Crystal  Symmetry  Method  n-type DOS effective mass [m_0]  Effective density of states for electrons at room temperature [per cm³]  Separation between the lowest conduction band and the next one of the same spin [eV]  Effective mass of a hole (m*_h) [m_0]  Hole density-of-states effective mass [m_0]  Effective DOS N_v (T = 300 K) [per cm³]
MgMnCm2O6  P21/c, #14  r²SCAN+U  11  8.6e+20  0.00  19  16  1.6e+21